Simulation summary

Q: What does r2SCAN meta-GGA give for La2Pd4Al3 (Cmce)?
A: The unscreened Drude plasma frequency ħω_p is 2.43 eV, the smallest eigenvalue of the unscreened plasma frequency tensor is 2.24 eV, the energy of the lowest-lying plasmon is 12.88 eV, the −ε1/ε2 at 633 nm is 0.18, the αs (opaque sample) is 41 % and the daylight transmission at 10 nm thickness is 29 %.